compound	symmetry	case	functional	cleavage energy Ecl [J m-2]
ZrSnS4	P2/m	2D sheet, 4-layer-thick film	PET-OMat-S+D3(BJ) (machine-learned potential)	0.38
WS2	P63/mmc	sheet, 2 layers	LDA	0.20
ZrMo2O8	P-3m1	sheet, 2 layers	PBE+D3(BJ)	0.46
Hf3Zr2S9Se	Cm	2D sheet, 1-layer-thick film	PET-OMat-S+D3(BJ) (machine-learned potential)	0.40
BiSbSeTe2	C2/m	2D sheet, 2-layer-thick film	PBE+D3(BJ)	0.44
WSeTe	P63mc	sheet, 2 layers	PBE+D3(BJ)	0.68
brucite-type H2CoO2	-	2D sheet, 2-layer-thick film	rev-vdW-DF2	0.55
In2TeSe	R3m	2D sheet, 3-layer-thick film	r²SCAN+D4	0.21